Computed values

GGA-PBEsol predicts that V5RhGa2 in P-4m2 has a volume of 13.1 Å³ per atom.
r²SCAN+SOC predicts that MgPt2 in No. 189 has a density of states within about 0.2 eV of the Fermi level of 0.445 states/eV per atom.
r²SCAN gives BeCdSeTe in No. 25 ([001] axis strained by +1.5%, remaining dimensions unchanged) a calculated smallest direct gap of 1.381 eV.
HSE12s predicts that Na4In2PSb in No. 38 has a density of states within about 0.2 eV of the Fermi level of 0.457 states/eV per atom.
HSE predicts that AgSnBr3 in P1 has a calculated band gap of 3.14 eV.
GGA-PBEsol predicts that CaCu2In in No. 51 has a density of states within about 0.4 eV of the Fermi level of 0.425 states/eV per atom, a shear modulus (Hill average) of 32.23 GPa, a Young's modulus (Hill average) of 83.41 GPa, a Poisson's ratio (Hill average) of 0.294, a longitudinal speed of sound in a polycrystal of 4.190 km/s and a transverse speed of sound in a polycrystal of 2.263 km/s.
HSE gives PtAl4Si in No. 123 a volume of 17.4 Å³ per atom.
GW (G₀W₀@r²SCAN) predicts that AgLi2LaP2 in P-3m1 (-3% uniaxial strain along [0001]) has a calculated band gap of 0.71 eV.
HSE gives MgZn4SSe4 in No. 119 (+2% [001] uniaxial strain) a calculated band gap of 2.62 eV.
AM05 gives BaSrCoNiO6 in No. 216 a density of states within about 0.2 eV of the Fermi level of 0.790 states/eV per atom, a spin polarisation near the Fermi level of -73.04 % and a largest spin moment on one atom of 1.809 μB.
HISS predicts that Rb3NaLiI5 in No. 44 has a volume of 40.3 Å³ per atom.
HSEsol gives RhPd3Zn4 in No. 123 (remark: without LO-TO splitting) a top optical phonon of 242 cm⁻¹.